BEEF-vdW gives monoclinic CoTi2S4 (C2/m, No. 12) a near-Fermi-level density of states (DOS, window half-width ≈ 0.2 eV) of 0.647 states/eV per atom.